PBEsol run on Ti2PdCu2Zn2 [R-3m], neutral Pd-on-Zn antisite, 28-atom cell, from the pure elements (remark: doubtful: the cell isn't fully relaxed) finished: energy of formation = -0.09 eV
PET-OMat-S (machine-learned potential) run on trigonal Ni2P2Sc [#164], neutral Ni vacancy (VNi), 30-atom cell, from the pure elements finished: energy of formation = 1.72 eV
LAK run on triclinic AlGa6InP8 [#1], neutral Ga vacancy (VGa) (site 2 of 6), 32-atom cell, from the pure elements (remark: doubtful: it includes the strain energy of another functional's geometry) finished: energy of formation = 3.20 eV
PBEsol run on monoclinic Fe3Li4NbO12 [#3], neutral Fe vacancy (VFe) (site 3 of 3), 40-atom cell, from the pure elements (remark: not the ground state) finished: energy of formation = 8.91 eV
PBEsol run on tetragonal BaIn2PdPt [#129], neutral Pd vacancy (VPd), 30-atom cell, from the pure elements finished: energy of formation = 0.95 eV
PBEsol run on Ba2Sr3Ca4 [C2/m], neutral Sr vacancy (next to 3 Ba, 7 Ca and 2 Sr), 36-atom cell, from the pure elements finished: energy of formation = 1.04 eV
PBEsol run on MgZnIn4O8 [R3m], neutral O interstitial, 28-atom cell, from the pure elements finished: energy of formation = 1.54 eV
GAM run on Ga6AlAs7 [R3], neutral As vacancy (site 3 of 3), 42-atom cell, from the pure elements (remark: doubtful: it includes the strain energy of another functional's geometry) finished: energy of formation = 2.74 eV